r2SCAN meta-GGA run on Mg2Sn2SbPAs2 (P1), 2 + 2 superlattice finished: hole mass (harmonic mean over directions) = 0.193 m_e
r2SCAN-L run on CsTlNiSe2 (Imm2) (remark: doubtful) finished: hole mass (harmonic mean over directions) = 1.789 m_e
HSE06 hybrid DFT run on rhombohedral CaSrO2 (R-3m, #166), (2+2) SL finished: hole mass (harmonic mean over directions) = 0.987 m_e
EV93 run on trigonal HgZnMg4As4 (P3m1, #156), (1+1) SL (remark: doubtful: the gap is so narrow that the bands may be inverted) finished: hole mass (harmonic mean over directions) = 0.285 m_e
mBJ run on tetragonal CdAgRbSe2 (I-4m2, #119) (remark: doubtful) finished: hole mass (harmonic mean over directions) = 1.643 m_e
r2SCAN meta-GGA run on monoclinic Y2SrSe2S2 (P2, #3), (2+2) SL finished: hole mass (harmonic mean over directions) = 0.717 m_e
r2SCAN meta-GGA run on monoclinic Pb3Sn3Se2Te4 (Pm, #6) (remark: doubtful: the gap is so narrow that the bands may be inverted) finished: hole mass (harmonic mean over directions) = 0.088 m_e
r2SCAN meta-GGA run on K2TaNbO6 (R3m), 2 + 2 superlattice (remark: doubtful) finished: hole mass (harmonic mean over directions) = 1.685 m_e
AK13 run on monoclinic AlScAg2O4 (P2/m, #10), (3+3) SL finished: hole mass (harmonic mean over directions) = 1.536 m_e
TM run on trigonal Ge2InGaBi2Se2 (P3m1, #156), (1+1) SL finished: hole mass (harmonic mean over directions) = 0.300 m_e
r2SCAN+rVV10 run on orthorhombic PdNiTl2Cs2Se4 (Pmn21, #31), (2+2) SL (remark: doubtful) finished: hole mass (harmonic mean over directions) = 1.282 m_e
r2SCAN meta-GGA run on B4SbAsP2 (Pm), 2 + 2 superlattice finished: hole mass (harmonic mean over directions) = 0.323 m_e
WC run on orthorhombic MnLi2Br2Cl2 (Pmm2, #25), (2+2) SL finished: hole mass (harmonic mean over directions) = 2.074 m_e, largest spin moment on one atom = 4.308 μB, magnetocrystalline anisotropy (positive for an easy axis) = -0.010 meV/atom, magnetocrystalline anisotropy per volume (positive for an easy axis) = -0.075 MJ/m³, orbital moment of the most magnetic element = 0.010 μB
PBEsol+SOC run on CsGdSeS (P2/m), 1 + 1 superlattice finished: hole mass (harmonic mean over directions) = 0.415 m_e, largest spin moment on one atom = 6.734 μB, largest orbital moment on one atom, in size = 0.035 μB
r2SCAN+rVV10 run on tetragonal Mg2RbCsSb2 (P4mm, #99) finished: hole mass (harmonic mean over directions) = 0.510 m_e
r2SCAN+D3(BJ) run on rhombohedral GaAlIn2Se6 (R3m, #160), (2+2) SL finished: hole mass (harmonic mean over directions) = 0.862 m_e
r2SCAN meta-GGA run on trigonal SnGaBaH (P3m1, #156) finished: hole mass (harmonic mean over directions) = 0.069 m_e
HISS run on trigonal ZnMgS2 (P3m1, #156), (2+2) SL finished: hole mass (harmonic mean over directions) = 0.592 m_e, shear modulus (Hill average) = 27.35 GPa, Young's modulus (Hill average) = 72.63 GPa, Poisson's ratio (Hill average) = 0.328, longitudinal speed of sound in a polycrystal = 5.931 km/s, transverse speed of sound in a polycrystal = 3.001 km/s
rVV10 run on trigonal PtNiO4 (P-3m1, #164), (2+2) SL (remark: doubtful: the gap is so narrow that the bands may be inverted) finished: hole mass (harmonic mean over directions) = 2.210 m_e
HSE03 run on Ga2AsP (Pmc21), 1 + 1 superlattice finished: hole mass (harmonic mean over directions) = 0.215 m_e
MS-PBEl run on CdHgC2N4 (R-3m), 2 + 2 superlattice finished: hole mass (harmonic mean over directions) = 1.126 m_e
GGA-PBEsol run on monoclinic Pb3S2I2 (C2/m, #12) finished: hole mass (harmonic mean over directions) = 0.379 m_e
GGA-PBEsol run on monoclinic BiAl2Rb2AsH2 (Pm, #6), (1+1) SL (remark: doubtful) finished: hole mass (harmonic mean over directions) = 0.240 m_e
GGA-PBEsol run on tetragonal MgSr3Se2S2 (P4mm, #99), (4+4) SL finished: hole mass (harmonic mean over directions) = 0.492 m_e